formula	case	functional	remark	result
bare (111)-oriented rhodium surface	ordered monolayer of the phosphonic acid C12H27O3P (R-PO(OH)2 → RPO3* + H2, R = dodecyl)	optB88-vdW on rev-vdW-DF2 geometries	not checked against measurements; a small difference, which magnifies errors	reaction energy per additional molecule as coverage goes from 3.22 to 4.02 nm⁻² (negative if favourable) -2.6 eV; reaction energy per additional molecule as coverage goes from 4.02 to 4.60 nm⁻² (negative if favourable) -1.9 eV
bare Co(0001)	ordered monolayer of the carboxylic acid C12H22O2 (R-COOH → RCOO* + ½ H2, R = undec-10-enyl)	r2SCAN+rVV10 on rev-vdW-DF2 geometries	not checked against measurements; a small difference, which magnifies errors	reaction energy per additional molecule as coverage goes from 3.81 to 4.76 nm⁻² (negative if favourable) -1.9 eV; reaction energy per additional molecule as coverage goes from 4.76 to 5.44 nm⁻² (negative if favourable) -1.8 eV
bare (110)-oriented tantalum surface	ordered monolayer of the thiol C11H25NS (R-SH → RS* + ½ H2, R = 11-aminoundecyl)	BEEF-vdW on rev-vdW-DF2 geometries	not checked against measurements; a small difference, which magnifies errors	reaction energy per additional molecule as coverage goes from 3.72 to 4.35 nm⁻² (negative if favourable) -3.4 eV; reaction energy per additional molecule as coverage goes from 4.35 to 5.21 nm⁻² (negative if favourable) -1.1 eV
pristine (110) surface of rutile SnO2	ordered monolayer of the phosphonic acid C6H2F5O3P (R-PO(OH)2 → RPO3H* + H*, R = pentafluorophenyl, H* on a surface anion)	BEEF-vdW on rev-vdW-DF2 geometries	not checked against measurements; sensitive to the slab's thickness; a small difference, which magnifies errors; at one density or more, protons moved, so the layer isn't quite the equation's product	reaction energy per additional molecule as coverage goes from 1.86 to 2.33 nm⁻² (negative if favourable) -3.3 eV; reaction energy per additional molecule as coverage goes from 2.33 to 3.11 nm⁻² (negative if favourable) -1.6 eV
bare (111)-oriented platinum surface	ordered monolayer of the phosphonic acid C12H11O3P (R-PO(OH)2 → RPO3H* + ½ H2, R = biphenyl-4-yl)	rev-vdW-DF2	not checked against measurements; a small difference, which magnifies errors; at one density or more, includes a rearrangement of the surface	reaction energy per additional molecule as coverage goes from 4.28 to 5.00 nm⁻² (negative if favourable) -1.0 eV
pristine (110) surface of rutile TiO2	ordered monolayer of the carboxylic acid C5H10O2 (R-COOH → RCOO* + H*, R = butyl, H* on a surface anion)	optB88-vdW on rev-vdW-DF2 geometries	not checked against measurements; sensitive to the slab's thickness; a small difference, which magnifies errors; at one density or more, protons moved, so the layer isn't quite the equation's product	reaction energy per additional molecule as coverage goes from 2.61 to 3.49 nm⁻² (negative if favourable) -1.5 eV
bare (111)-oriented silver surface	ordered monolayer of the thiol C12H23F3S (R-SH → RS* + ½ H2, R = 12,12,12-trifluorododecyl)	optB88-vdW on rev-vdW-DF2 geometries	not checked against measurements; without the metal adatoms that real thiolates bind; a small difference, which magnifies errors	reaction energy per additional molecule as coverage goes from 3.47 to 3.97 nm⁻² (negative if favourable) -1.9 eV; reaction energy per additional molecule as coverage goes from 3.97 to 4.63 nm⁻² (negative if favourable) -2.3 eV
bare monoclinic ZrO2(-111)	ordered monolayer of the sulfonic acid C6H6O3S (R-SO3H → RSO3* + H*, R = phenyl, H* on a surface anion)	BEEF-vdW on rev-vdW-DF2 geometries	not checked against measurements; a small difference, which magnifies errors	reaction energy per additional molecule as coverage goes from 2.25 to 4.51 nm⁻² (negative if favourable) -1.0 eV
Si(111), with one OH on each top Si atom	ordered monolayer of the aminosilane C12H29NSi (O-H* + R-SiMe2(NMe2) → O-SiMe2R* + HNMe2, R = octyl)	BEEF-vdW on rev-vdW-DF2 geometries	not checked against measurements; a small difference, which magnifies errors; at one density or more, includes a rearrangement of the surface	reaction energy per additional molecule as coverage goes from 2.61 to 3.13 nm⁻² (negative if favourable) 2.0 eV
bare (110)-oriented copper surface	ordered monolayer of the thiol C10H5F17S (R-SH → RS* + ½ H2, R = 1H,1H,2H,2H-perfluorodecyl)	BEEF-vdW on rev-vdW-DF2 geometries	not checked against measurements; without the metal adatoms that real thiolates bind; a thicker slab binds a little more weakly; a small difference, which magnifies errors	reaction energy per additional molecule as coverage goes from 2.79 to 3.19 nm⁻² (negative if favourable) -1.9 eV; reaction energy per additional molecule as coverage goes from 3.19 to 3.72 nm⁻² (negative if favourable) -2.3 eV
clean θ-TaN(0001) slab terminated in Ta	ordered monolayer of the amine C6H7N (R-NH2 → RNH2*, R = phenyl)	optB88-vdW on rev-vdW-DF2 geometries	not checked against measurements; the uncoated surface has a lower, rebuilt form; a small difference, which magnifies errors; at one density or more, a ring has leant over, and binds through its carbons	reaction energy per additional molecule as coverage goes from 3.36 to 3.84 nm⁻² (negative if favourable) 1.7 eV; reaction energy per additional molecule as coverage goes from 3.84 to 4.48 nm⁻² (negative if favourable) -1.7 eV
bare WC(0001), ending in W	ordered monolayer of the phosphonic acid C6H7O3P (R-PO(OH)2 → RPO3H* + ½ H2, R = phenyl)	rev-vdW-DF2	not checked against measurements; a small difference, which magnifies errors	reaction energy per additional molecule as coverage goes from 3.42 to 3.90 nm⁻² (negative if favourable) -4.5 eV; reaction energy per additional molecule as coverage goes from 3.90 to 4.55 nm⁻² (negative if favourable) -4.8 eV
bare Al(111)	ordered monolayer of the thiol C11H22S (R-SH → RS* + ½ H2, R = undec-10-enyl)	BEEF-vdW on rev-vdW-DF2 geometries	not checked against measurements; a thicker slab binds a little more weakly; a small difference, which magnifies errors	reaction energy per additional molecule as coverage goes from 3.63 to 4.15 nm⁻² (negative if favourable) -1.3 eV; reaction energy per additional molecule as coverage goes from 4.15 to 4.84 nm⁻² (negative if favourable) -0.6 eV
bare wurtzite ZnO(10-10)	ordered monolayer of the carboxylic acid C19H38O2 (R-COOH → RCOO* + H*, R = octadecyl, H* on a surface anion)	optB88-vdW on rev-vdW-DF2 geometries	not checked against measurements; a small difference, which magnifies errors	reaction energy per additional molecule as coverage goes from 2.98 to 3.98 nm⁻² (negative if favourable) -3.8 eV; reaction energy per additional molecule as coverage goes from 3.98 to 4.47 nm⁻² (negative if favourable) -3.3 eV
clean (100) facet of TiN	ordered monolayer of the alcohol C8H18O (R-OH → RO* + ½ H2, R = octyl)	r2SCAN+rVV10 on rev-vdW-DF2 geometries	not checked against measurements; a small difference, which magnifies errors	reaction energy per additional molecule as coverage goes from 3.20 to 3.74 nm⁻² (negative if favourable) -2.6 eV; reaction energy per additional molecule as coverage goes from 3.74 to 4.48 nm⁻² (negative if favourable) -2.0 eV
bare CoSi2(111), ending in a Si-Co-Si trilayer	ordered monolayer of the thiol C10H5F17S (R-SH → RS* + ½ H2, R = 1H,1H,2H,2H-perfluorodecyl)	BEEF-vdW on rev-vdW-DF2 geometries	not checked against measurements; a small difference, which magnifies errors	reaction energy per additional molecule as coverage goes from 2.34 to 2.73 nm⁻² (negative if favourable) -2.2 eV; reaction energy per additional molecule as coverage goes from 2.73 to 3.28 nm⁻² (negative if favourable) -1.2 eV